Relaxed structures from a DFT study of interstitial B at the 90° Shockley partial in C (Fd-3m)

They can include metastable forms and reference structures, such as a clean host or a free molecule. Learned potentials proposed many of the starting structures, and made any amorphous part.

The defect in the dipole's cell (BC576, charge -3), relaxed in r2SCAN:
577
Lattice="12.3639 -12.4029 0.0097 13.8274 12.4029 -0.0127 0 0 10.0687" pbc="T T T"
C 12.927 -10.567 0.015
C 14.337 -10.039 0.016
C 9.923 -8.51 0.009
C 14.277 -8.497 0.012
C 11.368 -7.986 0.01
C 15.698 -7.968 0.008
C 6.926 -6.458 0.008
C 11.342 -6.435 0.01
C 15.68 -6.447 0.007
C 12.795 -5.926 0.011
C 12.812 -4.382 0.012
C 17.123 -4.438 0.003
C 18.563 -3.964 0.004
C 14.272 -3.881 0.012
C 5.4 -3.848 0.003
C 9.894 -3.838 0.008
C 18.575 -2.472 0.008
C 9.956 -2.285 0.012
C 14.338 -2.338 0.016
C 15.801 -1.851 0.02
C 2.357 -1.815 0.014
C 11.47 -1.789 0.014
C 15.966 -0.303 0.049
C 2.196 -0.247 0.033
C 11.623 -0.243 0.025
C 0.709 0.266 0.016
C 4.98 0.316 0.046
C 13.108 0.257 0.019
C 17.728 1.691 0.041
C 13.256 1.803 0.016
C 22.388 1.795 -0.001
C 4.834 1.89 0.006
C 8.998 1.931 0.018
C 19.331 2.202 0.023
C 14.753 2.304 0.02
C 23.82 2.343 -0.004
C 10.431 2.38 0.008
C 19.289 3.8 0.004
C 10.487 3.905 0.001
C 14.825 3.851 0.012
C 11.934 4.399 0.003
C 16.315 4.351 0.015
C 20.775 4.361 0.001
C 11.953 5.932 -0.003
C 16.324 5.913 0.006
C 13.4 6.443 -0.002
C 17.794 6.438 0.004
C 13.377 7.987 -0.006
C 17.767 8.006 -0.002
C 14.817 8.506 -0.004
C 14.751 10.054 -0.005
C 17.529 0.133 0.074
C 8.773 0.449 0.176
C 7.273 0.459 0.843
C 6.947 1.945 1.138
C 20.712 -3.963 1.238
C 7.661 -3.81 1.235
C 20.68 -2.467 1.214
C 7.672 -2.231 1.205
C 22.066 -1.876 1.242
C 21.942 -0.321 1.234
B 20.421 0.177 1.155
C 8.327 2.477 1.247
C 5.48 4.454 1.228
C 11.212 7.981 1.246
C 12.64 8.502 1.248
C 12.578 10.046 1.244
C 10.759 -10.575 1.268
C 12.18 -10.048 1.272
C 12.112 -8.502 1.27
C 16.424 -8.475 1.26
C 9.171 -7.993 1.269
C 13.543 -7.985 1.27
C 9.143 -6.432 1.265
C 13.52 -6.446 1.269
C 17.835 -6.448 1.25
C 19.279 -5.961 1.254
C 6.185 -5.937 1.268
C 10.607 -5.915 1.269
C 14.958 -5.939 1.267
C 19.276 -4.468 1.257
C 10.618 -4.359 1.27
C 14.971 -4.413 1.27
C 6.17 -4.347 1.259
C 12.096 -3.86 1.273
C 16.409 -3.93 1.267
C 16.449 -2.413 1.273
C 3.127 -2.323 1.274
C 12.162 -2.314 1.277
C 17.866 -1.986 1.285
C 4.587 -1.762 1.283
C 13.645 -1.815 1.277
C 9.26 -1.738 1.253
C 13.776 -0.267 1.28
C 4.436 -0.2 1.343
C 9.513 -0.188 1.315
C 15.257 0.224 1.283
C 2.893 0.291 1.304
C 10.968 0.284 1.29
C 24.745 0.257 1.253
C 11.101 1.834 1.272
C 15.449 1.769 1.278
C 20.131 1.753 1.27
C 2.714 1.853 1.268
C 12.567 2.329 1.272
C 17.003 2.25 1.285
C 21.595 2.313 1.262
C 4.101 2.4 1.259
C 17.049 3.816 1.273
C 12.639 3.872 1.264
C 21.542 3.865 1.259
C 8.347 3.962 1.253
C 18.551 4.324 1.27
C 9.785 4.431 1.256
C 14.108 4.376 1.266
C 9.795 5.944 1.251
C 14.127 5.923 1.26
C 18.541 5.915 1.261
C 15.589 6.436 1.26
C 11.232 6.45 1.252
C 15.564 7.992 1.256
C 17.019 8.525 1.257
C 13.996 10.571 1.25
C 13.855 12.143 1.253
C 18.068 -0.511 1.42
C 19.517 -0.54 2.112
C 7.37 -0.157 2.318
C 19.92 -1.983 2.406
C 6.206 2.47 2.434
C 12.931 -10.566 2.532
C 14.339 -10.037 2.534
C 9.925 -8.506 2.529
C 14.277 -8.498 2.529
C 11.369 -7.986 2.529
C 15.698 -7.975 2.525
C 6.929 -6.455 2.528
C 15.679 -6.454 2.525
C 11.342 -6.435 2.529
C 17.112 -5.953 2.517
C 8.399 -5.911 2.522
C 12.795 -5.927 2.529
C 17.115 -4.451 2.524
C 12.81 -4.385 2.531
C 8.397 -4.333 2.513
C 18.55 -3.988 2.526
C 14.267 -3.887 2.532
C 5.432 -3.819 2.523
C 9.889 -3.83 2.529
C 18.548 -2.521 2.52
C 22.799 -2.379 2.498
C 9.94 -2.275 2.536
C 14.331 -2.346 2.537
C 5.388 -2.221 2.515
C 15.782 -1.864 2.538
C 2.349 -1.817 2.527
C 11.462 -1.785 2.54
C 7.018 -1.697 2.452
C 15.896 -0.314 2.543
C 24.071 -0.268 2.511
C 2.191 -0.246 2.538
C 22.581 0.232 2.486
C 0.716 0.266 2.522
C 13.101 0.258 2.548
C 17.697 1.69 2.548
C 13.255 1.804 2.534
C 22.384 1.804 2.513
C 4.81 1.94 2.525
C 8.966 1.881 2.517
C 14.752 2.304 2.532
C 23.822 2.344 2.515
C 10.416 2.357 2.525
C 19.298 3.805 2.534
C 10.478 3.895 2.517
C 14.826 3.852 2.526
C 6.202 3.965 2.469
C 11.931 4.392 2.519
C 16.318 4.353 2.525
C 20.781 4.369 2.521
C 7.632 4.456 2.503
C 11.95 5.929 2.512
C 16.327 5.917 2.519
C 7.635 5.956 2.509
C 13.398 6.44 2.514
C 17.802 6.443 2.517
C 9.074 6.451 2.508
C 9.062 7.966 2.499
C 13.376 7.984 2.509
C 17.779 8.022 2.513
C 10.485 8.489 2.5
C 14.816 8.504 2.511
C 14.749 10.052 2.509
C 11.838 10.562 2.498
C 11.612 -0.242 2.557
C 17.34 0.125 2.57
C 8.821 0.32 2.556
C 19.342 2.184 2.554
C 5.03 0.444 2.698
C 19.309 -0.097 3.426
C 6.521 0.454 3.377
C 20.674 -2.382 3.74
C 22.069 -1.866 3.74
C 21.939 -0.304 3.731
C 6.85 1.933 3.67
C 10.76 -10.578 3.787
C 12.182 -10.049 3.791
C 12.112 -8.503 3.789
C 16.423 -8.468 3.788
C 9.174 -7.986 3.789
C 13.544 -7.984 3.789
C 9.146 -6.428 3.784
C 13.52 -6.446 3.788
C 17.84 -6.443 3.771
C 6.184 -5.936 3.785
C 10.609 -5.913 3.787
C 14.96 -5.937 3.786
C 19.282 -5.949 3.779
C 10.62 -4.36 3.787
C 14.973 -4.411 3.79
C 19.279 -4.446 3.781
C 6.17 -4.35 3.78
C 12.097 -3.86 3.79
C 16.413 -3.923 3.789
C 20.702 -3.92 3.762
C 7.657 -3.811 3.771
C 16.461 -2.407 3.798
C 3.118 -2.332 3.78
C 12.165 -2.316 3.795
C 7.664 -2.228 3.754
C 17.885 -1.95 3.803
C 4.556 -1.763 3.778
C 13.646 -1.815 3.796
C 9.22 -1.738 3.814
C 17.998 -0.431 3.814
C 13.78 -0.267 3.804
C 4.288 -0.193 3.84
C 15.253 0.226 3.803
C 2.844 0.285 3.807
C 10.918 0.29 3.826
C 24.764 0.254 3.764
C 11.092 1.834 3.792
C 15.445 1.774 3.792
C 2.711 1.857 3.787
C 12.565 2.328 3.788
C 16.985 2.264 3.786
C 21.63 2.341 3.798
C 4.102 2.417 3.786
C 8.292 2.396 3.757
C 17.042 3.825 3.782
C 8.329 3.925 3.762
C 12.638 3.872 3.781
C 21.553 3.879 3.781
C 18.543 4.339 3.781
C 9.775 4.413 3.769
C 14.108 4.375 3.781
C 5.484 4.453 3.75
C 9.789 5.935 3.765
C 14.126 5.922 3.775
C 18.538 5.92 3.777
C 11.231 6.442 3.765
C 15.588 6.434 3.776
C 11.214 7.971 3.758
C 15.563 7.989 3.771
C 12.642 8.497 3.763
C 17.015 8.52 3.771
C 12.583 10.041 3.758
C 14.002 10.569 3.766
C 13.871 12.142 3.768
C 9.366 -0.192 3.862
C 20.189 1.775 3.872
C 20.49 0.269 4.093
C 6.428 -0.177 4.832
C 9.921 -8.513 5.048
C 14.28 -8.494 5.048
C 11.367 -7.987 5.049
C 15.701 -7.963 5.044
C 6.925 -6.456 5.047
C 11.341 -6.436 5.047
C 15.685 -6.439 5.043
C 8.398 -5.918 5.039
C 12.795 -5.926 5.048
C 17.125 -5.933 5.035
C 12.812 -4.382 5.049
C 17.137 -4.416 5.042
C 8.4 -4.344 5.03
C 14.272 -3.88 5.05
C 18.586 -3.924 5.045
C 5.4 -3.848 5.038
C 9.894 -3.838 5.044
C 22.81 -2.407 5.007
C 5.34 -2.293 5.028
C 9.956 -2.285 5.048
C 2.358 -1.816 5.049
C 6.794 -1.723 4.964
C 24.091 -0.279 5.01
C 22.644 0.199 4.978
C 17.685 1.727 5.031
C 22.389 1.778 5.039
C 4.835 1.891 5.041
C 14.751 2.306 5.049
C 23.822 2.337 5.042
C 6.208 2.45 4.967
C 10.431 2.38 5.042
C 19.276 3.82 5.046
C 10.487 3.906 5.034
C 14.824 3.853 5.043
C 6.198 3.955 4.998
C 7.631 4.446 5.017
C 11.935 4.399 5.035
C 16.313 4.353 5.042
C 20.769 4.365 5.038
C 7.635 5.949 5.02
C 11.953 5.932 5.029
C 16.323 5.914 5.037
C 9.075 6.447 5.017
C 13.4 6.441 5.031
C 17.793 6.439 5.035
C 9.063 7.961 5.013
C 13.378 7.984 5.026
C 17.767 8.006 5.031
C 10.491 8.475 5.008
C 14.818 8.504 5.029
C 14.753 10.052 5.029
C 11.846 10.55 5.009
C 12.932 -10.567 5.052
C 14.34 -10.037 5.053
C 18.616 -2.396 5.056
C 14.338 -2.339 5.055
C 20.063 -1.899 5.071
C 11.469 -1.789 5.051
C 15.799 -1.848 5.055
C 15.936 -0.298 5.06
C 2.2 -0.247 5.069
C 11.622 -0.243 5.063
C 17.424 0.175 5.058
C 0.718 0.265 5.053
C 4.981 0.316 5.081
C 13.105 0.258 5.058
C 13.255 1.804 5.05
C 8.998 1.931 5.052
C 19.278 2.254 5.062
C 8.774 0.449 5.211
C 20.447 -0.406 5.415
C 7.273 0.459 5.878
C 21.91 -0.429 6.133
C 7.671 -2.231 6.24
C 6.947 1.944 6.173
C 10.761 -10.581 6.304
C 12.182 -10.049 6.308
C 12.113 -8.502 6.306
C 16.426 -8.472 6.295
C 9.155 -8.019 6.304
C 13.546 -7.982 6.305
C 9.132 -6.444 6.301
C 13.524 -6.441 6.304
C 17.839 -6.441 6.285
C 19.281 -5.954 6.289
C 6.182 -5.935 6.304
C 10.603 -5.922 6.305
C 14.967 -5.928 6.303
C 19.284 -4.454 6.294
C 10.615 -4.363 6.305
C 14.985 -4.394 6.305
C 6.169 -4.346 6.294
C 20.719 -3.97 6.296
C 12.096 -3.86 6.308
C 16.435 -3.896 6.303
C 7.66 -3.81 6.27
C 20.718 -2.487 6.303
C 16.493 -2.359 6.308
C 3.127 -2.323 6.308
C 12.163 -2.314 6.313
C 17.944 -1.877 6.312
C 22.11 -1.936 6.269
C 4.587 -1.762 6.317
C 13.65 -1.812 6.314
C 9.259 -1.738 6.288
C 13.785 -0.265 6.32
C 18.08 -0.323 6.312
C 15.274 0.233 6.321
C 24.747 0.249 6.281
C 2.894 0.291 6.34
C 10.969 0.284 6.326
C 19.912 1.71 6.344
C 11.103 1.834 6.308
C 15.449 1.777 6.311
C 2.716 1.854 6.304
C 21.548 2.224 6.297
C 12.57 2.33 6.308
C 16.987 2.268 6.313
C 4.103 2.402 6.294
C 8.328 2.477 6.281
C 17.039 3.828 6.306
C 21.504 3.825 6.293
C 12.64 3.873 6.299
C 8.347 3.961 6.286
C 18.536 4.342 6.306
C 9.785 4.43 6.287
C 14.109 4.376 6.3
C 5.481 4.457 6.263
C 9.797 5.943 6.283
C 14.127 5.923 6.294
C 18.535 5.923 6.297
C 11.234 6.447 6.285
C 15.589 6.435 6.295
C 11.216 7.975 6.279
C 15.564 7.991 6.291
C 12.642 8.497 6.282
C 17.019 8.525 6.291
C 12.582 10.038 6.276
C 13.997 10.568 6.284
C 13.857 12.14 6.287
C 4.437 -0.2 6.378
C 9.514 -0.188 6.351
C 19.568 0.168 6.407
C 7.369 -0.157 7.352
C 17.12 -5.94 7.549
C 8.394 -4.336 7.547
C 22.813 -2.395 7.543
C 5.387 -2.221 7.55
C 7.018 -1.697 7.487
C 24.047 -0.282 7.518
C 22.534 0.203 7.49
C 22.359 1.766 7.532
C 23.809 2.327 7.541
C 6.207 2.469 7.468
C 6.203 3.964 7.503
C 7.632 4.454 7.536
C 11.951 5.929 7.548
C 7.636 5.952 7.541
C 9.08 6.438 7.542
C 13.399 6.44 7.55
C 9.071 7.941 7.541
C 13.376 7.983 7.545
C 17.777 8.024 7.549
C 10.492 8.476 7.54
C 14.815 8.503 7.547
C 14.748 10.051 7.545
C 11.843 10.553 7.533
C 12.931 -10.567 7.566
C 14.34 -10.036 7.569
C 9.914 -8.521 7.559
C 14.279 -8.495 7.563
C 11.364 -7.992 7.562
C 15.701 -7.97 7.558
C 6.922 -6.461 7.56
C 11.34 -6.439 7.562
C 15.684 -6.445 7.558
C 8.393 -5.919 7.555
C 12.796 -5.926 7.562
C 12.814 -4.381 7.564
C 17.131 -4.428 7.555
C 18.567 -3.952 7.551
C 14.278 -3.876 7.564
C 5.431 -3.818 7.558
C 9.887 -3.833 7.563
C 18.592 -2.454 7.561
C 9.939 -2.275 7.57
C 14.347 -2.333 7.568
C 19.998 -1.946 7.564
C 2.348 -1.818 7.562
C 11.463 -1.785 7.575
C 15.814 -1.837 7.571
C 19.883 -0.48 7.645
C 15.961 -0.288 7.584
C 2.189 -0.247 7.573
C 11.617 -0.242 7.592
C 17.459 0.177 7.608
C 0.712 0.265 7.557
C 8.82 0.32 7.59
C 13.112 0.259 7.585
C 17.679 1.724 7.599
C 13.26 1.805 7.571
C 4.81 1.94 7.559
C 8.967 1.88 7.551
C 19.267 2.236 7.6
C 14.757 2.305 7.572
C 10.417 2.357 7.559
C 19.27 3.814 7.576
C 10.479 3.894 7.551
C 14.826 3.853 7.563
C 11.932 4.392 7.554
C 16.315 4.353 7.565
C 20.763 4.353 7.555
C 16.325 5.918 7.557
C 17.799 6.447 7.555
C 5.03 0.444 7.732
C 6.52 0.454 8.411
C 6.85 1.932 8.704
C 10.75 -10.581 8.815
C 12.177 -10.051 8.821
C 12.11 -8.504 8.821
C 16.423 -8.469 8.821
C 9.165 -8.003 8.817
C 13.544 -7.984 8.821
C 9.139 -6.438 8.815
C 13.522 -6.444 8.82
C 17.839 -6.446 8.802
C 19.28 -5.954 8.806
C 6.181 -5.938 8.819
C 10.606 -5.919 8.819
C 14.963 -5.933 8.818
C 19.279 -4.455 8.809
C 6.168 -4.35 8.813
C 10.618 -4.362 8.819
C 14.98 -4.402 8.82
C 20.715 -3.96 8.802
C 12.099 -3.86 8.822
C 16.424 -3.911 8.817
C 7.656 -3.812 8.805
C 20.69 -2.46 8.798
C 16.48 -2.384 8.825
C 3.117 -2.332 8.815
C 12.168 -2.315 8.826
C 7.663 -2.228 8.788
C 17.921 -1.928 8.829
C 22.07 -1.877 8.795
C 4.555 -1.763 8.813
C 13.655 -1.812 8.828
C 9.22 -1.738 8.847
C 13.8 -0.265 8.838
C 21.941 -0.305 8.779
C 15.297 0.231 8.847
C 20.469 0.152 8.764
C 2.842 0.285 8.841
C 24.734 0.253 8.794
C 20.136 1.712 8.817
C 11.093 1.834 8.826
C 15.457 1.775 8.839
C 2.71 1.857 8.82
C 12.567 2.328 8.824
C 16.99 2.257 8.85
C 21.594 2.293 8.807
C 4.101 2.416 8.82
C 8.292 2.396 8.791
C 17.042 3.823 8.832
C 8.33 3.924 8.795
C 12.639 3.872 8.817
C 21.533 3.852 8.808
C 18.538 4.342 8.826
C 9.777 4.41 8.805
C 14.109 4.375 8.818
C 5.483 4.451 8.782
C 9.792 5.928 8.801
C 14.126 5.922 8.812
C 18.535 5.922 8.815
C 11.232 6.441 8.804
C 15.588 6.434 8.813
C 11.215 7.973 8.8
C 15.562 7.989 8.807
C 12.641 8.499 8.801
C 17.014 8.521 8.807
C 12.581 10.044 8.797
C 13.998 10.57 8.802
C 13.857 12.141 8.799
C 18.116 -0.446 8.874
C 4.287 -0.193 8.875
C 9.366 -0.192 8.896
C 10.919 0.29 8.859
C 19.912 -0.454 9.932
C 6.428 -0.178 9.866
C 19.981 -1.946 10.025
C 6.794 -1.723 9.998
C 6.208 2.449 10
C 6.197 3.953 10.031
C 9.067 7.943 10.049
C 8.398 -5.919 10.071
C 17.116 -5.945 10.066
C 8.4 -4.344 10.062
C 22.798 -2.382 10.057
C 5.34 -2.293 10.062
C 24.071 -0.269 10.055
C 22.606 0.225 10.053
C 7.631 4.444 10.05
C 7.635 5.945 10.053
C 9.078 6.437 10.055
C 10.486 8.484 10.052
C 11.837 10.561 10.051
